S replacing one Se atom in an isolated Janus WSSe monolayer of 2H type / rev-vdW-DF2 (remark: not checked against measurements) / formation energy when neutral (from α-S and solid Se): -0.57 eV
non-crystalline InGaZnO4 formed by cooling at 3 kelvin per picosecond, O atom (bonded to 1 In and 2 Ga at 1.85 to 2.19 Å) (the higher in coupling of 2 such), quenched, defect-free, sample ID 5 / HSE06 on r²SCAN geometries (remark: such values missed their lab check; a learned potential made the glass) / ¹⁷O C_Q: 5.93 MHz
a 5-atom Pd cluster on bare TiN(111), ending in Ti, lowest form found, unreacted with the surface / RPBE (remark: the same calculation in r2SCAN+rVV10 missed its lab check; a larger cell may hold a lower, longer shape; the slab's magnetism may be an artefact; this method wrongly makes the bulk metal magnetic) / E_f/atom, referenced to the bulk metal: -1.01 eV
Co(0001) (clean surface), Cl atom (in Cl3Mo; bonded to Mo) of the adsorbed product of the step MoCl4* → MoCl3* + Cl* (earlier: MoCl5 dissociates at its bond to Cl), θ = 1.19 nm⁻² / RPBE ΔSCF on r²SCAN+rVV10 geometries (remark: not checked against measurements; the product may have lower forms) / Cl 2p3/2 XPS chemical shift referenced to Cl bonded to H in the free HCl molecule after addition of the adsorbate-free surface's work function: -4.24 eV
cleavage of the VO2–F bond in gas-phase VO2F / ωB97M-V//ωB97X-D3(BJ) (remark: not checked against measurements; unsure, as CCSD(T) disagrees) / bond cleavage energy at 0 K: 5.52 eV
rutile-phase TiO2 containing 2 Al in place of Ti and 1 vacant O site per 16 formula units, most stable configuration found, (101)-oriented film coherently strained on RuO2, P1 symmetry, axes of the ideal rutile cell, monodomain, 0 K, fixed strain / DFT-LDA (remark: the same calculation in r2SCAN+rVV10 missed its lab check; the rutile cell can't hold a distortion that may lower it; for one orientation of the dopants; the cell is polar, so this may be a frozen ferroelectric's response; undoped rutile TiO2 comes out much too soft) / out-of-plane εr between E = −1 and +1 MV/cm: 162 / out-of-plane ΔP at 1 MV/cm (stiffer polarity): 13.99 μC/cm² / stored energy density U (E = 1 MV/cm, out of plane, stiffer polarity): 6.02 J/cm³
amorphous HfO2 with 6.7 OH per nm², Si atom (bonded to 4 F, and to 2 O of the surface) of intact adsorbed SiF4, coverage 0.84 per nm² / r²SCAN+rVV10 (remark: one small patch, and a learned potential made the glass) / minimum Si–F bond length: 1.63 Å / largest bond length d(Si–F): 1.80 Å / shortest adsorbate–surface Si–O distance: 1.80 Å / maximum Si–O bond distance to the substrate: 1.84 Å / z − z(top heavy atom of the adsorbate-free surface): -0.3 Å
H at the asymmetric 52.2° grain boundary (3 -4 0)/(2 -11 10) (Σ75) in CsCl-type NiAl, lowest arrangement found, 3.25 solute atoms per nm² / RPBE (remark: not checked against measurements) / segregation energy averaged over the solute atoms (from the most favourable site in bulk NiAl, negative for binding): -0.56 eV